D024 TiPd3, platinum substituting for titanium (site 1 of 2), 1 in 12 / hybrid DFT (HSE06) (remark: doubtful) / ΔE_sub: 2.8 eV
YAlO3 [R-3c, rhombohedral], titanium substituting for yttrium, 1 in 8 / DFT (r2SCAN) / net spin magnetic moment per cell: 1 μB / maximum spin magnetic moment on a single atom: 0.907 μB